Simulation summary

When an O atom (in C6H14O3V; bonded to C and V, and to Hf of the surface; one of 2 alike) of the adsorbed product of the step O-H* + VO(OiPr)3 → O-VO(OiPr)2* + iPrOH on hydroxylated m-HfO2(-111) with terminal and bridging OH coverages of 2.3 and 2.3 nm⁻² (θ = 0.76 nm⁻²) is calculated with r2SCAN on r2SCAN+rVV10 geometries (remark: the product may have lower forms), the Bader charge of O (ground state) is -1.15 e, the Bader charge of O (with the core hole, counting its charge) is -0.72 e, the adsorbate's gain of Bader electrons with the core hole (which overstates the charge transfer) is 0.26 and the range of the initial-state O 1s shifts over the like atoms (highest less lowest) is 0.13 eV.